First-principles data

amorphous SiO<sub>2</sub> with 4.1 OH per 100 Å² of surface, H2O adsorbed on a full inhibitor layer of benzotriazole (bound by benzotriazole + OH* → C6H4N3* + H2O; 2.1 per nm²), in-plane cell area 1.45 nm²; transition-state theory on rev-vdW-DF2//r2SCAN+rVV10 (remark: r2SCAN+rVV10 missed its lab check on layers' densities and losses; one patch of a glass that a learned potential made; the slab has a lower form); Arrhenius E<sub>a</sub> for molecular desorption at 250 °C: 0.54 eV; log10[k<sub>des</sub>,mol (s⁻¹)] at 150 °C: 10.2; log10[k<sub>des</sub>,mol (s⁻¹)] at 250 °C: 11.5; log10[k<sub>des</sub>,mol (s⁻¹)] at 350 °C: 12.3; log10[k<sub>des</sub>,mol (s⁻¹)] at 450 °C: 12.9
(0001) surface of β-Si<sub>3</sub>N<sub>4</sub> with 6.0 OH and 6.0 NH groups per square nanometre, bis(ethylcyclopentadienyl)ruthenium adsorbed, in-plane cell area 1.50 nm²; transition-state theory on r2SCAN+rVV10 (remark: not checked against measurements; the slab has a lower form); Arrhenius E<sub>a</sub> for molecular desorption at 250 °C: 0.77 eV; log10 of the pre-exponential factor for molecular desorption in s⁻¹ at 250 °C: 17.8; log10[k<sub>des</sub>,mol (s⁻¹)] at 150 °C: 8.5; log10[k<sub>des</sub>,mol (s⁻¹)] at 250 °C: 10.3; log10[k<sub>des</sub>,mol (s⁻¹)] at 350 °C: 11.5; log10[k<sub>des</sub>,mol (s⁻¹)] at 450 °C: 12.3